{"compound": "clean (111) surface of iridium", "system": "surface Ir atom (bonded to H and 9 Ir; 0.1 Å above the adsorbate-free surface's top heavy atom) beside reacted HCl (split into Cl (on Ir) and H (on Ir)), coverage 0.98 per nm²", "method": "r2SCAN ΔSCF on r2SCAN+rVV10 geometries", "remark": "other products may be lower", "Ir 4f7/2 binding energy (referenced to the Fermi level, calibrated to one measured line) [eV]": 60.56, "Ir 4f7/2 chemical shift referenced to the substrate's own Ir 4f7/2 line [eV]": -0.25, "initial-state Ir 4f7/2 chemical shift referenced to the substrate signal [eV]": -0.41, "final-state (screening) contribution to the Ir 4f7/2 binding energy shift from the substrate line [eV]": 0.16}